Computed values

| Compound | Symmetry | System | Method | Optical absorption threshold at 10 per micron [eV] | R(589 nm) [%] | n(589 nm) | k at 589 nm | n(193 nm) | k at 193 nm | lab value |
|---|---|---|---|---|---|---|---|---|---|---|
| tetragonal perovskite BTO | - | shear strain of +1.8% between the [100] and [001] directions | MN15 | 5.938 | 12.59 | 2.100 | 0.000 | 2.895 | 0.464 | unstrained BaTiO3 (perovskite, P4mm): refractive index = 2.4 |
| tetragonal SrSnO3 | I4/mcm | at 6 GPa | r2SCAN0 | 6.162 | 8.428 | 1.818 | 0.000 | 2.096 | 0.196 | - |
| tetragonal CaPbMo2O8 | No. 82 | - | SCAN | 3.330 | 16.97 | 2.401 | 0.000 | 2.264 | 0.857 | - |
| tetragonal Na2LiAsSe4 | No. 82 | - | r2SCAN meta-GGA | 2.501 | 21.98 | 2.761 | 0.099 | 1.850 | 1.421 | - |